According to DFT-r2SCAN, Ti$_{2}$V$_{2}$CN(100) surface (space group C2/m) (slab thickness = 6.8 Å) (remark: doubtful) has a work function of 3.8 eV.

At the PBE+D3(BJ) level, a two-dimensional (2D) nanosheet of HfZrS$_{2}$Te$_{2}$ (space group Pm) (N = 2 layers) (remark: doubtful) shows a work function of 4.7 eV.